The (10-10) surface of SnCdYb in P-62m (6.5 Å film) was studied in r2SCAN, where its mean distance to the nearest neighbour equals 3.002 Å, its distance between the film's outermost nuclei equals 5.296 Å and its shortest distance between two atoms equals 2.888 Å.